## CdSSe₄ (Pmn2₁, orthorhombic), -0.8% uniaxial strain parallel to [100]
MACE-MPA-0+D3(BJ) (machine-learned potential) results
average volume per atom: 31.3 A^3/atom

## ordered GaAs₀.₇₅Sb₀.₂₅ (Amm2, orthorhombic)
PBE results
calculated energy gap: 0.00 eV
experiment: GaAs0.75Sb0.25 (alloy, F-43m): band gap = 1.08 eV (film, 300 K, photoemission)

## Sc2InN3 (Immm)
PBE results
remark: without LO-TO splitting
highest Γ-point phonon frequency: 532 cm^-1

## zinc germanium dinitride (ZnGeN₂) (R3m, rhombohedral), at p = 12 GPa
PBE results
minimum optical phonon frequency ω_min at the Γ point (imaginary modes negative): 112.0 cm^-1

## TiWS2Se2, sheet
PBEsol results
remark: doubtful
vacuum work function: 5.24 eV

## BaNCSCl (P2₁/m, monoclinic)
PBE results
minimum optical phonon frequency ω_min at the Γ point (imaginary modes negative): 55.42 cm^-1
mean high-frequency relative permittivity: 3.317
directionally averaged long-wavelength refractive index: 1.821

## SmFe₂Ni (R-3m, rhombohedral)
PBE results
average volume per atom: 15.5 A^3/atom

## molybdenum(IV) selenide (MoSe₂), free-standing 2D crystal, strained +3% along both in-plane axes
PBE results
energy relative to the unstrained structure: 22.02 meV per atom
avg. in-plane σ_2D (tension > 0): 3.583 N/m